Ge3C in P3m1, (11-20) surface, 7.1 Å film
functional: PET-OMAD-S (machine-learned potential)
surface energy: 0.5 J/m²

B33 HfNi in Cmcm, (001) surface, 10.2 Å film
functional: SevenNet-0 (machine-learned potential)
surface energy: 1.8 J/m²

In3AlGa2N6(10-10) surface in P31m, No. 157, film thickness 15.2 Å
functional: DFT-r2SCAN
remark: doubtful: it includes the strain energy of another functional's geometry
surface energy: 1.3 J/m²

Ga6PAs5(0 1 0) surface in Cm, No. 8, film thickness 18.2 Å
functional: SevenNet-l3i5 (machine-learned potential)
surface energy: 0.5 J/m²

SrCu2O3(1 0 0) surface in Cmmm, No. 65, film thickness 3.9 Å
functional: DFT-PBEsol
surface energy: 1.0 J/m²

Na3As-type Rb3Sb(0001) surface, film thickness 16.7 Å
functional: PW91
remark: doubtful: it includes the strain energy of another functional's geometry
surface energy: 0.2 J/m²

B2 AlPd(1 1 0) surface, film thickness 6.5 Å
functional: DFT-PBEsol
surface energy: 1.4 J/m²

CdHgTe2 in P3m1, (11-20) surface, 6.9 Å film
functional: PBE+D3
surface energy: 0.3 J/m²